Calculated properties

## magnesium carbodiimide (R-3m, #166)
PBEsol results
softest optical mode frequency at q = 0 (negative if unstable): 256.4 cm^-1
orientation-averaged phonon thermal conductivity at 300 K: 23.97 W/mK
κ<sub>L</sub> perpendicular to c at 300 K: 22.63 W/mK
c-axis κ<sub>lat</sub> at 300 K: 26.65 W/mK
orientation-averaged phonon thermal conductivity at 300 K for isotopically pure material: 24.71 W/mK